Computed values

Al5P3Se3 (Pmm2, no. 25)
functional: r2SCAN meta-GGA
pressure derivative of the band gap: -25.7 meV/GPa
computed dE_g/d ln V: 1.55 eV
computed direct-gap volume deformation potential aV: 2.20 eV
bulk modulus under hydrostatic loading: 60.5 GPa